- orthorhombic silver cadmium bromide (Ag2CdBr4) [Imma, orthorhombic], ion: Ag, by: vacancy: the learned potential PET-MAD (on structures that it relaxed and DFT didn't) migration barrier for Ag by vacancies, by a learned potential 0.14 eV, migration barrier for Ag by vacancies in all three directions, by a learned potential 0.41 eV